Q: What does optB86b-vdW give for monoclinic WTeSe (space group C2/m, #12)?
A: The ΔHf is -0.30 eV/atom.

Q: What does VASP (PBEsol) give for BP doped with beryllium (10^18 cm⁻³) and oxygen (10^16 cm⁻³) at a growth temperature of 1100 °C and an anion share of 1?
A: The log10 of the hole concentration in cm⁻³ is 17.83, the acceptor energy level is 0.0710 eV and the log10 of the compensating charge concentration in cm⁻³ is 15.31.

Task: estimate the rev-vdW-DF2 result for monoclinic Li2PbZn3Cl12 (space group P21/c, #14).
Answer: mass density 3.19 g/cm^3 and energy above the lowest-energy combination of other phases 38 meV per atom

Q: What does DFT-r2SCAN give for K2NiF4-type Rb2ZnF4 (space group I4/mmm, #139)?
A: The volume per atom is 16.7 Å^3/atom.

Q: What does optB86b-vdW give for Zr3I2Cl (space group Cm)?
A: The ΔHf is -0.91 eV/atom.

Q: What does DFT-PBEsol give for cubic LiCa (space group Pm-3m, #221)?
A: The ΔHf is 0.01 eV/atom.

Q: What does r2SCAN+rVV10 give for a (311)-oriented surface of cubic LiPtInSn (space group F-43m, #216) (alt. termination)?
A: The specific surface energy is 0.55 J/m2.

Q: What does our DFT code (r2SCAN) give for GaAs, doped with 10^15.5 cm⁻³ Be and 10^18.2 cm⁻³ N, grown at 600 °C with anion share 0.5 (remark: in holes, at the solubility limit)?
A: The doping limit in cm⁻³ (log10) is 12.18.